DFT results

HLE16 predicts that KNbO3 (space group P4mm) (+1% uniaxial strain along [001]) has a mean electronic relative permittivity of 5.362, a long-wavelength refractive index (mean over directions) of 2.316 and a birefringence (extraordinary less ordinary index) of -0.397. As measured, unstrained KNbO3 (Amm2) has an electronic permittivity of 4.69, a refractive index of 2.2 (single crystal, at 633 nm) and a size of the birefringence of 0.1478 (single crystal). r2SCAN meta-GGA gives Ta2TiCN2 (space group Ama2) an energy of formation of -1.06 eV per atom. r2SCAN meta-GGA predicts that KAg$_3$ZrSe$_4$ (space group #215) (-0.8% uniaxial strain along [110]) has an energy relative to the unstrained cell of 0.016 meV/atom and a uniaxial stress, positive in tension of -0.020 GPa. DFT (PBEsol) predicts that YAgNiB$_2$C (space group #119) has a volume of 11.9 Å³ per atom.